r²SCAN predicts that the (10$\bar{1}$0) surface plane of Ca$_3$Mg$_3$In$_2$ (P$\bar{6}$2m) (d$_{slab}$ = 20.8 Å) has a mean distance to the nearest neighbour of 3.152 Å, a distance between the film's outermost nuclei of 19.56 Å and a shortest distance between two atoms of 3.058 Å.
rev-vdW-DF2 gives SrGa2Al (Pnma) a density of states within about 0.4 eV of the Fermi level of 0.303 states/eV per atom.